Crystal, Space group, System, experiment, Functional, Remark, Result
B6N3As2P, P31m, -, -, DFT (PBE), -, unit-cell parameter a 5.148 angstrom; c 4.979 angstrom; theoretical density 4.180 g cm⁻³; average distance from each atom to its closest neighbor 1.721 angstrom; separation of the closest pair of atoms 1.591 angstrom
MoS2Se2V, No. 187, "neutral v_Se, supercell size: 24 atoms, reference: pure elements", -, PBE+D3(BJ), -, defect formation enthalpy ΔHf 2.01 eV
HfOS (hafnium oxysulfide), No. 198, "(001) face, 11.3 Å thin film", -, DFT (PBE), -, calculated energy band gap 2.10 eV
LaB6, Pm-3m, "(110) surface, 14.7 Å film", -, DFT (PBE), -, average distance from each atom to its closest neighbor 1.865 angstrom; geometric slab thickness excluding atomic radii 13.48 angstrom; separation of the closest pair of atoms 1.659 angstrom
C6Ta5V, No. 164, "W_Ta (site 3 of 3), dopant: W, 20%", -, DFT-LDA, -, electronic density of states near the Fermi level (within about 0.4 eV) 0.379 states/eV per atom
BiLi2NbO6, No. 146, "Ti_Bi, substitution level 1/4", -, DFT-LDA, -, unit-cell parameter a 5.238 angstrom; c 13.91 angstrom; average bond length at the dopant site (6 nearest neighbors) 1.965 angstrom; atomic volume change ΔΩ/Ω0 -2.488 %
Ge4S2SeTe, No. 6, "free-standing 2D crystal, number of layers: 2", -, HSE06@PBE, doubtful, valence band maximum below the vacuum level 4.10 eV
tetragonal scheelite bismuth orthovanadate, -, "Cl_O, dopant: Cl, 6.25%", -, r2SCAN meta-GGA, -, net spin magnetic moment per cell 1 Bohr magnetons
Suzuki phase Cl8MnNa6, -, "neutral V_Cl (5-fold site), supercell size: 30 atoms", -, DFT (PBEsol), -, "avg. 1NN radial relaxation around the defect (+ outward, − inward) 0.010 angstrom; maximum host-atom displacement 0.135 angstrom"
NiP2, -, "(001) film, about 14 Å thick, with As for the outermost P", -, DFT (PBEsol), -, electronic density of states near the Fermi level (within about 0.2 eV) 0.214 states/eV per atom
MgZn5O6, P31m, -, -, DFT (PBE), -, C13 91.64 GPa; C33 190.8 GPa; C44 38.17 GPa; polycrystalline Poisson's ratio ν (Hill average) 0.352; vL (polycrystal) 6.039 km/s; polycrystalline transverse sound velocity 2.888 km/s
GeIrNiSi, No. 25, -, -, DFT (PBEsol), -, polycrystalline transverse sound velocity 2.743 km/s; ΘD (elastic) 387.9 K
GeN4SiSn, No. 6, "Al_Si (site 2 of 2), substitution level 1/4", -, DFT (PBEsol), -, unit-cell parameter a 8.160 angstrom; b 3.140 angstrom; c 8.211 angstrom; average bond length at the dopant site (4 nearest neighbors) 1.877 angstrom; atomic volume change ΔΩ/Ω0 2.108 %
GePd4Pt2Si2, No. 38, -, -, r2SCAN meta-GGA, -, calculated energy band gap 0.00 eV
eta2-AlCu, C2/m, -, density 5.31 g/cm³ (η), DFT (PBE), -, unit-cell parameter a 12.11 angstrom; b 4.101 angstrom; c 6.927 angstrom; theoretical density 5.318 g cm⁻³; average distance from each atom to its closest neighbor 2.474 angstrom; conventional-cell β 124.7 degrees
RbSn2AsBr2, P-6m2, "Te substituting for Br, 1 in 8", -, DFT (PBEsol), "doubtful: the moment doesn't fit the electron count, so bands are partly filled on this k-mesh", net spin magnetic moment per cell 0.704 Bohr magnetons; max. atomic spin moment ms 0.053 Bohr magnetons
ordered Al0.5Ga0.5As, No. 8, -, -, DFT-LDA, -, separation of the closest pair of atoms 2.433 angstrom
thortveitite-type cadmium pyroarsenate, -, -, -, HSE06@PBE, -, calculated energy band gap 3.30 eV
NbO8TaY2, No. 3, -, -, DFT (PBE), -, enthalpy of formation -3.20 eV atom⁻¹
Al5GaP4Sb2, No. 1, "neutral V_Sb (next to 4 Al), supercell size: 24 atoms", -, r2SCAN meta-GGA, -, "avg. 1NN radial relaxation around the defect (+ outward, − inward) -0.173 angstrom; maximum host-atom displacement 0.832 angstrom"
ordered Ta0.25Nb0.75C, No. 221, -, -, DFT-LDA, -, enthalpy of formation -0.67 eV atom⁻¹
β-NaFeO2-type magnesium silicon nitride, -, "(010) face, 6.5 Å thin film", -, optB88-vdW, -, conduction band minimum below the vacuum level 2.79 eV
InO3Sc, No. 148, "(0001) face, 19.1 Å thin film", -, DFT-LDA, -, conduction band minimum below the vacuum level 3.62 eV
ordered MgAl0.5In0.5, No. 10, "Sn_Al, substitution level 1/8", -, DFT (PBEsol), -, unit-cell parameter a 5.138 angstrom; b 3.213 angstrom; c 5.557 angstrom; average bond length at the dopant site (12 nearest neighbors) 3.181 angstrom; atomic volume change ΔΩ/Ω0 1.255 %